Computed values

Calculations on the Ta2O5 (010) surface (Cmmm, No. 65) (19.5-Å-thick slab) with revPBE yield an ionization energy of 5.4 eV.
Calculations on the (001) surface of W2MoSi6 (C222) (6.6 Å film) with PBEsol yield a surface energy of 2.3 J/m2.
With AM05, we obtain for neutral antisite C on the Si sublattice (CSi) (next to 2 C) in Si3C (P-4m2, No. 115) (biaxially strained by +1.2% in the (001) plane, supercell of 32 atoms, carbon-rich) (remark: doubtful: it includes the strain energy of another functional's geometry) a defect formation energy of 2.6 eV.
Calculations on neutral antisite Ga on the Se sublattice (GaSe) (site 3 of 4) in ordered In0.25Ga0.75Se (P3m1, No. 156) (relative to the pure elements, supercell of 32 atoms) with PBE+D3(BJ) yield a defect formation energy of 2.8 eV.